Computed values

PtIn2GeO6 [R3], +3.6% uniaxial strain along [0001]; r²SCAN; mean ε_trans: -1.090 %
InGa6N7 [R3m], -0.5% uniaxial strain along [1-100]; r²SCAN; mean ε_trans: 0.130 %
Co5Pd4Ni [P3m1], +1% uniaxial strain along [1-100]; GGA-PBEsol; mean ε_trans: -0.296 %
CaNiN [P4/mmm], +1.6% uniaxial strain along [001]; r²SCAN; mean ε_trans: -0.264 %
Mo2Ru3 [#156], uniaxial strain ε = -0.75% along [0001]; r²SCAN; mean ε_trans: 0.200 %
Fe5Co3PtNi [#99], uniaxial strain ε = -1.5% along [110]; GGA-PBEsol; mean ε_trans: 0.550 %
Ta7Co6 [R-3m], +3% uniaxial strain along [0001]; r²SCAN; mean ε_trans: -0.797 %
SrCaS2O8 [R-3], -1.6% uniaxial strain along [0001]; HSE06; mean ε_trans: 0.443 %
Co3Ni [#139], uniaxial strain ε = -1% along [110]; r²SCAN; mean ε_trans: 0.290 %
La2Fe2O3S2 [#139], uniaxial strain ε = -2.4% along [110]; r²SCAN; mean ε_trans: 0.840 %
VS2H [#160], uniaxial strain ε = +2% along [1-100]; HSE06+D3; mean ε_trans: -0.443 %
Mg3S2Te [#164], uniaxial strain ε = -1% along [11-20]; HSE06; mean ε_trans: 0.239 %
Ruddlesden-Popper Ba2ZrO4 [I4/mmm], +3% uniaxial strain along [001]; HSE06; mean ε_trans: -0.669 %
CdZnO2 [#156], uniaxial strain ε = +1% along [1-100]; r²SCAN; mean ε_trans: -0.367 %
Hf4ZnGaN2 [#187], uniaxial strain ε = +2% along [11-20]; r²SCAN; mean ε_trans: -0.509 %
Mn3N2 [I4/mmm], +1.5% uniaxial strain along [001]; GGA-PBEsol (remark: not the ground state); mean ε_trans: -0.420 %